Calculated properties

DFT (r2SCAN) run on Cl-doped ZnTe (F-43m, 2.8×10²⁰ cm⁻³, 1.56% of Te sites substituted), neutral dopants in a periodic supercell, lattice constants fixed at the undoped r2SCAN+rVV10 values, without SOC (remark: the same calculation in HSE06 missed its lab check; the Fermi level is uncertain; the sampled k-points may miss some valleys) finished: Fermi level with the valence band maximum set to zero = 2.335 eV, blue shift of the absorption edge = 0.522 eV
LAK on r²SCAN geometries run on Zn2SnO4 (P4122) with 6.25% of the Zn sites occupied by Sb (1.5×10²¹ cm⁻³), neutral dopant in a periodic supercell, site coordinated by 4 O, undoped r2SCAN lattice parameters, site symmetry 2, without SOC (remark: the same calculation in HSE06 missed its lab check; the Fermi level is uncertain) finished: Fermi level with the valence band maximum set to zero = 3.740 eV, blue shift of the absorption edge = 1.472 eV
LAK on r²SCAN geometries run on InAlP2:Si (P-4m2, 12.5% of Al sites, [Si] = 1.4×10²¹ cm⁻³), ordered alloy supercell, periodic charge-neutral doping, pristine r2SCAN lattice constants, SOC not included (remark: the same calculation in HSE06 missed its lab check; the Fermi level is uncertain; the sampled k-points may miss some valleys) finished: Fermi level with the valence band maximum set to zero = 2.552 eV
TASK on r²SCAN geometries run on As-substituted Si3Ge (P-4m2, 0.521% of Si atoms replaced, dopant density 1.9×10²⁰ cm⁻³), ordered alloy, charge-neutral dopants repeated periodically, Si_2Ge_2-coordinated site, cell at the pristine-host r2SCAN lattice, site symmetry mm2 (C2v), spin-orbit omitted (remark: the same calculation in HSE06 missed its lab check; another form is close in energy, and other methods may prefer it; the sampled k-points may miss some valleys) finished: Fermi level with the valence band maximum set to zero = 1.003 eV, electron optical mass = 0.455 m_0, unscreened plasma frequency = 0.755 eV
TASK on r²SCAN geometries run on Zn2SnO4 (P4122) with W on 6.25% of the Zn sites (1.5×10²¹ cm⁻³), periodic array of neutral dopants, site beside 6 O, at the undoped r2SCAN lattice, site symmetry 2, no spin-orbit coupling (remark: the same calculation in HSE06 missed its lab check) finished: Fermi level with the valence band maximum set to zero = 4.171 eV, blue shift of the absorption edge = 1.267 eV, electron optical mass = 0.500 m_0, unscreened plasma frequency = 2.06 eV
LAK on r²SCAN geometries run on heavily chlorine-doped GaN (P63mc, 2.78% of the nitrogen replaced, 1.2×10²¹ dopant atoms/cm³), periodically doped with neutral impurities, r2SCAN cell parameters from before doping, excluding SOC (remark: the same calculation in HSE06 missed its lab check; the Fermi level is uncertain) finished: Fermi level with the valence band maximum set to zero = 4.357 eV, blue shift of the absorption edge = 1.949 eV
TASK on r²SCAN geometries run on Hf-doped Zn2SnO4 (P4122) with 3.12% of the Zn sites substituted (7.7×10²⁰ cm⁻³), periodically repeated neutral dopants, site with 6 O neighbors, r2SCAN lattice constants of the pristine host, no SOC (remark: the same calculation in HSE06 missed its lab check) finished: Fermi level with the valence band maximum set to zero = 4.086 eV, blue shift of the absorption edge = 1.190 eV, electron optical mass = 0.494 m_0, unscreened plasma frequency = 2.08 eV
LAK on r²SCAN geometries run on Zn2SnO4 (P4122) with 3.12% of the O sites occupied by F (1.5×10²¹ cm⁻³), periodic array of neutral dopants, site beside 3 Zn and 1 Sn, at the undoped r2SCAN lattice, site symmetry 1, no SOC (remark: the same calculation in HSE06 missed its lab check; another form is close in energy, and other methods may prefer it) finished: Fermi level with the valence band maximum set to zero = 3.534 eV, blue shift of the absorption edge = 1.266 eV, electron optical mass = 0.473 m_0, unscreened plasma frequency = 2.12 eV
LAK on r²SCAN geometries run on Si-doped BAs (F-43m, 5.7×10²⁰ cm⁻³, 1.56% of B sites substituted), periodically doped with neutral impurities, r2SCAN cell parameters from before doping, excluding SOC (remark: the same calculation in HSE06 missed its lab check) finished: Fermi level with the valence band maximum set to zero = 1.852 eV, electron optical mass = 0.341 m_0, unscreened plasma frequency = 1.52 eV
HSE06 on r²SCAN geometries run on 3C-SiC:S (F-43m, 1.56% of Si sites, [S] = 7.6×10²⁰ cm⁻³), neutral dopants in a periodic supercell, lattice constants fixed at the undoped r2SCAN values, -43m site symmetry, without SOC (remark: this method missed its lab check; another form is close in energy, and other methods may prefer it) finished: Fermi level with the valence band maximum set to zero = 2.740 eV, electron optical mass = 0.374 m_0, unscreened plasma frequency = 2.36 eV
DFT (r2SCAN) run on β-phase Ga2O3 (C2/m) doped on Ga sites to Ce/(Ce + Ga) = 1.67 at.% (6.3×10²⁰ Ce atoms/cm³), periodically repeated neutral dopants, site with 6 O neighbors, r2SCAN lattice constants of the pristine host, no SOC (remark: the same calculation in HSE06 missed its lab check; dopant states pin the Fermi level, so the carrier count is an estimate) finished: Fermi level with the valence band maximum set to zero = 3.430 eV, blue shift of the absorption edge = 0.468 eV
DFT (r2SCAN) run on S-doped BAs (F-43m, 5.7×10²⁰ cm⁻³, 1.56% of As sites substituted), periodically doped with neutral impurities, r2SCAN cell parameters from before doping, excluding SOC (remark: the same calculation in HSE06 missed its lab check) finished: Fermi level with the valence band maximum set to zero = 1.516 eV, electron optical mass = 0.349 m_0, unscreened plasma frequency = 1.50 eV
LAK on r²SCAN geometries run on substitutionally Br-doped w-CdS (P6₃mc), Br_S at 1.39% site fraction of the S sublattice, 2.8×10²⁰ cm⁻³, neutral dopants in a periodic supercell, lattice constants fixed at the undoped r2SCAN+rVV10 values, without SOC (remark: the same calculation in HSE06 missed its lab check) finished: Fermi level with the valence band maximum set to zero = 2.615 eV, blue shift of the absorption edge = 0.703 eV, electron optical mass = 0.318 m_0, unscreened plasma frequency = 1.10 eV
DFT (r2SCAN) run on heavily Sn-doped InN (P6₃mc) at a doping level of 8.9×10²⁰ cm⁻³ (2.78% of In replaced), periodically doped with neutral impurities, r2SCAN cell parameters from before doping, excluding SOC (remark: the same calculation in HSE06 missed its lab check) finished: Fermi level with the valence band maximum set to zero = 1.610 eV, blue shift of the absorption edge = 1.701 eV, electron optical mass = 0.427 m_0, unscreened plasma frequency = 1.70 eV
DFT (r2SCAN) run on α-Ga2O3 (R-3c) doped with Sn on 1.56% of the Ga sites (6.5×10²⁰ cm⁻³), periodically doped with neutral impurities, r2SCAN cell parameters from before doping, excluding SOC (remark: the same calculation in HSE06 missed its lab check) finished: Fermi level with the valence band maximum set to zero = 4.341 eV, electron optical mass = 0.377 m_0, unscreened plasma frequency = 1.54 eV
TASK on r²SCAN geometries run on MgZnO2 (Pmc21) with Ga on 12.5% of the Mg sites (2.6×10²¹ cm⁻³), ordered alloy, periodic array of neutral dopants, at the undoped r2SCAN lattice, no spin-orbit coupling (remark: the same calculation in HSE06 missed its lab check) finished: Fermi level with the valence band maximum set to zero = 4.875 eV, blue shift of the absorption edge = 1.123 eV, electron optical mass = 0.602 m_0, unscreened plasma frequency = 2.46 eV
TASK on r²SCAN geometries run on cubic In2O3 (space group Ia-3) in which Cl replaces 1.04% of the O atoms (4.8×10²⁰ cm⁻³), periodically doped with neutral impurities, r2SCAN cell parameters from before doping, excluding SOC (remark: the same calculation in HSE06 missed its lab check) finished: Fermi level with the valence band maximum set to zero = 3.409 eV, blue shift of the absorption edge = 0.753 eV, electron optical mass = 0.346 m_0, unscreened plasma frequency = 1.38 eV
HSE06 on r²SCAN geometries run on Zn2SnO4 (P4122) with 3.12% of the O sites occupied by Cl (1.5×10²¹ cm⁻³), periodic array of neutral dopants, site beside 3 Zn and 1 Sn, at the undoped r2SCAN lattice, site symmetry 1, no SOC (remark: this method missed its lab check) finished: Fermi level with the valence band maximum set to zero = 4.536 eV, blue shift of the absorption edge = 1.309 eV, electron optical mass = 0.448 m_0, unscreened plasma frequency = 2.18 eV
DFT (r2SCAN) run on cubic diamond (Fd-3m) with 3.12% substitution of C by As (dopant density 5.5×10²¹ cm⁻³), periodically doped with neutral impurities, r2SCAN cell parameters from before doping, excluding SOC (remark: the same calculation in HSE06 missed its lab check; the Fermi level is uncertain) finished: Fermi level with the valence band maximum set to zero = 4.575 eV
HSE06 on r²SCAN geometries run on ZnTe (space group F-43m) doped with I to 1.1×10²¹ cm⁻³ (6.25% substitution of Te), neutral dopants in a periodic supercell, lattice constants fixed at the undoped r2SCAN+rVV10 values, without SOC (remark: this method missed its lab check; the sampled k-points may miss some valleys) finished: Fermi level with the valence band maximum set to zero = 3.026 eV, blue shift of the absorption edge = 0.827 eV, electron optical mass = 0.284 m_0, unscreened plasma frequency = 2.32 eV